First-principles data

At the r²SCAN level, MnFeB3 (Cmcm) (face: (0 1 0)) shows a (010) surface energy (lowest-energy termination) of 2.11 J/m2 and an electron work function ϕ of the (010) facet in its energetically favoured termination of 4.05 eV.
According to r²SCAN, BaCr2O4 (Pmmn) (face: (0 1 0)) has a (010) surface energy (lowest-energy termination) of 0.97 J/m2.
According to r²SCAN, Rh4Ge (Cmmm) (face: (0 1 0)) has a (010) surface energy (lowest-energy termination) of 1.17 J/m2.